First-principles data

ordinary Si-O bond near the interface of Si4O5N2 with Si(001), 1.4 Å into the amorphous Si4O5N2 from interface 1, total charge 0, reaction: among the atoms of Si-O + HF, a step that breaks F-H and forms Si-F and O-H by HSE06 (remark: one path at one site in one model; a more direct path may be much lower; not checked against measurements) -> saddle-point energy relative to the neutral site and HF at infinite separation 1.53 eV